Calculated properties

Formula  Space group  Case  Functional  Remark  Result  experimental value
LaYO3  P3m1  (11-20) surface, 7.6 Å film  HSE06@PBE  -  calculated band gap 4.27 eV  -
PdS2  Pbca  Rh substituting for Pd, 1 in 8  MACE-MPA-0 (machine-learned potential)  doubtful: it includes the strain energy of another functional's geometry  substitution energy 0.05 eV  -
2H-CuAlO2 (11-20) surface  -  7.1 Å thick film  DFT-PBEsol  -  ionization potential 4.65 eV  -
beta-Ge3N4  -  O_N center (site 2 of 2), site fraction 1/16  DFT-r2SCAN  doubtful: it includes the strain energy of another functional's geometry  substitution energy -0.31 eV  -
tetragonal O4 Ti1 Zr1 (001) surface  I41/a  10.4 Å thick film  DFT-PBE  -  electron affinity 4.32 eV  -
trigonal C5 Ge1 Sn6  P3m1  -  LDA (VWN)  -  density of states within about 0.4 eV of the Fermi level 0.189 states/eV per atom  -
MoSi2-type Zr2Pd  I4/mmm  (100) surface, 8.3 Å film  MACE-MPA-0 (machine-learned potential)  -  surface energy 1.79 J/m²  -
cubic Al2 Co1 Ir1  Fm-3m  -  MACE-MPA-0 (machine-learned potential)  -  volume 12.8 Å³ per atom  -
orthorhombic Mg2 O3 Zn1 (001) surface  Immm  13.6 Å thick film  DFT-PBE  -  surface energy 1.99 J/m²  -
trigonal As1 Ba1 Li2 Mg1 O8 P1  P3  -  DFT-PBE  doubtful: it includes the strain energy of another functional's geometry  energy of formation -2.31 eV per atom  -
rock-salt TaC (110) surface  Fm-3m  7.9 Å thick film  vdW-DF-cx  doubtful: it includes the strain energy of another functional's geometry  surface energy 3.88 J/m²  TaC (phase not stated): mean surface energy = 1.29 J/m² (1373 K)
monoclinic Mg5 Se2 Te3  C2/m  -  DFT-r2SCAN  -  volume 24.0 Å³ per atom  -